Au3Pd (space group Fmmm); HISS; density of states N(E) averaged over approximately E_F ± 0.4 eV 0.217 states/eV per atom
A15 PtNb3 (space group #223); LAK; density of states N(E) averaged over approximately E_F ± 0.4 eV 1.021 states/eV per atom
cubic Nb-Ir-Pt compound Nb6IrPt (space group #200); vdW-DF3-opt1; density of states N(E) averaged over approximately E_F ± 0.4 eV 0.933 states/eV per atom
orthorhombic Ca-Zn-Al compound CaZn2Al2 (space group #69); HSE06 hybrid DFT; density of states N(E) averaged over approximately E_F ± 0.4 eV 0.312 states/eV per atom
TaNb2V2 (space group Cm); vdW-DF-cx; density of states N(E) averaged over approximately E_F ± 0.4 eV 1.496 states/eV per atom
L11 AgPd (space group #166); MS-B86bl; density of states N(E) averaged over approximately E_F ± 0.4 eV 0.968 states/eV per atom
monoclinic V-Ni compound VNi (space group #10); GGA-PBEsol (remark: doubtful: the cells may differ in a second way, such as a distortion that only some of them made, so their differences needn't come from the stated change); density of states N(E) averaged over approximately E_F ± 0.4 eV 1.045 states/eV per atom; Γ-point frequency of the computational cell's topmost phonon branch 302.1 cm^-1
triclinic SnHgCu2SeSTe2 (space group #1); GGA-PBEsol; density of states N(E) averaged over approximately E_F ± 0.4 eV 0.148 states/eV per atom; modulus of rigidity (Hill average) 20.74 GPa; isotropic Young's modulus in the Voigt–Reuss–Hill (VRH) scheme 55.65 GPa; Γ-point frequency of the computational cell's topmost phonon branch 293.6 cm^-1; energy relative to the composition-weighted average of Cu2HgSnSe2Te2 and Cu2HgSnS2Te2 in their C2 forms 0.349 meV per atom; ν (Hill average) 0.342
Nb4C2SeSTe2 (space group Cm); DFT-LDA; density of states N(E) averaged over approximately E_F ± 0.4 eV 0.282 states/eV per atom
rhombohedral Ag-Ni-Au-Sn compound AgNiAu3Sn (space group #160); HSE06 hybrid DFT; density of states N(E) averaged over approximately E_F ± 0.4 eV 0.360 states/eV per atom; Γ-point frequency of the computational cell's topmost phonon branch 254.0 cm^-1
orthorhombic Ta-Al-Co compound Ta2Al3Co3 (space group #21); r2SCAN meta-GGA (remark: doubtful); density of states N(E) averaged over approximately E_F ± 0.4 eV 0.639 states/eV per atom; spin polarization near E_F 10.13 %; Γ-point frequency of the computational cell's topmost phonon branch 400.8 cm^-1; highest spin magnetic moment among all atomic sites 1.524 μB
orthorhombic Sc-Pd-Li compound Sc2PdLi (space group #71); HSE06 hybrid DFT; density of states N(E) averaged over approximately E_F ± 0.4 eV 0.620 states/eV per atom